When RbLaO2 (P63/mmc) (on the lattice of KLaO2) is calculated with HSE06+BSE, the index of refraction at 589 nm (excitons included) is 1.975.